Calculations on ScMgNi5 in #1 with DFT (r2SCAN) yield an energy above competing phases of 25 meV/atom, a cohesive energy of 4.44 eV/atom and a states at Fermi level of 0.74 per eV per atom.

With DFT (r2SCAN), we obtain for Mn3Os3Ga2 in #115 (remark: with spin-orbit coupling) an energy above competing phases of 53 meV/atom.

Calculations on Y8Si in #12 with DFT (r2SCAN) yield an energy above competing phases of 47 meV/atom, a cohesive energy of 4.37 eV/atom and a states at Fermi level of 0.69 per eV per atom.

Calculations on Na2CuCoF7 in #15 with r²SCAN+U yield an energy above competing phases of 4 meV/atom.

With DFT (r2SCAN), we obtain for Sc2Ta2N in #129 an energy above competing phases of 63 meV/atom, a cohesive energy of 6.57 eV/atom and a states at Fermi level of 0.84 per eV per atom.

Calculations on SrZr2NbN5 in #62 with DFT (r2SCAN) yield an energy above competing phases of -31 meV/atom and a cohesive energy of 6.40 eV/atom.

With DFT (r2SCAN), we obtain for Sc2PtAl in #123 (remark: with spin-orbit coupling) an energy above competing phases of 75 meV/atom.